DFT results

When a Zn atom (bonded to 4 O; 3.29 Å from the defect) at an O vacancy (charge 0; the missing O was bonded to 2 Ga and 2 Zn; nearest metals Ga at 1.5 Å, Ga at 1.6 Å, Zn at 2.5 Å, Zn at 3.3 Å and Zn at 3.6 Å) in amorphous InGaZnO4 of low density (5.24 g/cm³) is calculated with HSE06 on r2SCAN geometries (remark: such values missed their lab check; a learned potential made the glass), the C_Q(⁶⁷Zn) is 42.2 MHz.